DFT results

Ni4Co8PdPt3 (P3m1, #156)
functional: HSE12s
remark: doubtful: it includes the strain energy of another functional's geometry
energy of mixing from NiCo2Pd and NiCo2Pt in the P3m1 structure: -37.17 meV/atom